Calculated properties

[WC+SOC] WCr3 (Fm-3m), (110) surface, 10.3 Å film: work function = 4.85 eV
[r2SCAN meta-GGA] Sr3Bi2 (R-3c), neutral Xe interstitial, 30-atom cell, Bi-rich: formation energy = 1.49 eV
[PBEsol+D3(BJ)+U] BaSi2 (P6/mmm): density of states within about 0.4 eV of the Fermi level = 0.524 states/eV per atom
[r2SCAN meta-GGA] ZnNaSO4F (C2/c): calculated widest gap near the Fermi level = 5.321 eV, calculated gap between filled and empty levels = 5.321 eV
[r²SCAN-L] ScRa2SbO6 (Fm-3m): calculated band gap = 3.33 eV
[r²SCAN+D3(BJ)] TeSe2 (R-3m), sheet, 3 layers: electron affinity = 5.21 eV
[SevenNet-l3i5 (machine-learned potential)] Cu2PSe4(101) slab (I-42m), 4.8 Å thick: surface energy = 0.08 J/m2
[HSE06 hybrid DFT] UAsS (P4/nmm), V_As^{0}, 24 atoms per supercell: density of states within about 0.4 eV of the Fermi level = 0.347 states/eV per atom, spin polarisation near the Fermi level = 41.07 %, largest spin moment on one atom = 2.201 μB